DFT results

| formula | system | functional | remark | surface-normal component of the infrared intensity per cell [km/mol] |
|---|---|---|---|---|
| otherwise H-covered Si(001)-2×1 | band of the bend of GeH bonded to Ge and two Si (2 modes per cell) at the reacting site after the step SbH3(g) → SbH2* + H* (at the two atoms of one dimer (bare Ge and bare Ge)), 2.4 nm² cell | rev-vdW-DF2 | not checked against measurements; the product may have lower forms | 0.5 |
| SiO2(101) (α-cristobalite, 4.9 single silanols/nm²) | band of the bend of OH bonded to Si (the higher in wavenumber of 2 such; one mode per cell) at the reacting site after the step O-H* + SiH3(NiPr2) → O-SiH3* + HNiPr2, A_cell = 1.6 nm² | rev-vdW-DF2 | not checked against measurements; the product may have lower forms; less sure, as it couples to atoms that were held | 25 |
| β-Si3N4(0001) (NH2: 6.0 nm⁻², NH: 6.0 nm⁻²) | band of the bend of NH bonded to two Si (mixed with the Si-N stretch of NH2 bonded to Si; the 3rd highest in wavenumber of 3 such; one mode per cell) at the reacting site after the step N-H* + SiMe2(NMe2)2 → N-SiMe2(NMe2)* + HNMe2, A_cell = 1.5 nm² | r²SCAN+rVV10 | not checked against measurements; the product may have lower forms | 2.3 |